Calculated properties

Crystal; Symmetry; Case; Method; Result
V4WRu; Cmmm; biaxially strained by -2% in the (001) plane; r²SCAN; "maximum first-shell bond length around tungsten 2.621 Å; perpendicular strain ε_⊥ along the (001) normal 1.828 %"
Ga4AlP5; Imm2; -; r2SCAN-L; direction-averaged hole mass m_h (harmonic mean) 0.260 m_e
Mg4CuGa; I422; biaxially strained by -3% in the (100) plane; r²SCAN; "lattice parameter c 5.018 Å; crystal density 3.453 g/cm3; average nearest-neighbour interatomic distance 2.691 Å; minimum first-shell distance around Cu 2.509 Å; maximum first-shell bond length around copper 2.817 Å; perpendicular strain ε_⊥ along the (100) normal 4.050 %"
ScV2N3; Immm; lattice parameters set to ScTi2N3 values; r²SCAN; calculated E_g 0.00 eV